orthorhombic Ag2GeO3 in P2_12_12_1, no. 19 was studied in G0W0@r2SCAN, where its complexity factor of the electrons by G0W0 equals 1, its electron mass by G0W0, in the lightest direction equals 0.31 mₑ, its electron mass by G0W0, in the heaviest direction equals 0.52 mₑ, its assured complexity factor of the electrons by G0W0 equals 1 and its assured density-of-states mass of the electrons by G0W0 equals 0.39 mₑ.
orthorhombic Ag2CdGeSe4 in Pna2_1, no. 33 was studied in G0W0@r2SCAN, where its complexity factor of the electrons by G0W0 equals 0.9, its electron mass by G0W0, in the lightest direction equals 0.11 mₑ, its electron mass by G0W0, in the heaviest direction equals 0.12 mₑ, its assured complexity factor of the electrons by G0W0 equals 0.9 and its assured density-of-states mass of the electrons by G0W0 equals 0.11 mₑ.
K6Ti2O7 in P21/c was studied in G0W0@r2SCAN, where its complexity factor of the electrons by G0W0 equals 1, its electron mass by G0W0, in the lightest direction equals 0.55 mₑ, its assured complexity factor of the electrons by G0W0 equals 1 and its assured density-of-states mass of the electrons by G0W0 equals 0.66 mₑ.
Within G0W0@r2SCAN, tetragonal silver zinc indium telluride (AgZn2InTe4) in I-42m, no. 121 is found to have a complexity factor of the electrons by G0W0 of 0.9, an electron mass by G0W0, in the lightest direction of 0.10 mₑ, an electron mass by G0W0, in the heaviest direction of 0.11 mₑ, an assured complexity factor of the electrons by G0W0 of 0.9 and an assured density-of-states mass of the electrons by G0W0 of 0.10 mₑ.
chalcopyrite BeSnAs2 in I-42d, no. 122 was studied in G0W0@r2SCAN, where its complexity factor of the electrons by G0W0 equals 3.1, its electron mass by G0W0, in the lightest direction equals 0.23 mₑ, its electron mass by G0W0, in the heaviest direction equals 1.45 mₑ, its assured complexity factor of the electrons by G0W0 equals 3.1 and its assured density-of-states mass of the electrons by G0W0 equals 0.67 mₑ.